Computed values

GAM run on hexagonal Bi2CN2O2 (No. 194) finished: volume = 16.4 Å³/atom
MS2 run on ZrAl6 (Fm-3m) (remark: doubtful: it includes the strain energy of another functional's geometry) finished: formation energy = -0.19 eV/atom